## Li11BiO8 (No. 2)
DFT-r2SCAN results
formation energy: -1.84 eV per atom

## RbFeIO6 (No. 149)
DFT-r2SCAN results
formation energy: -1.02 eV per atom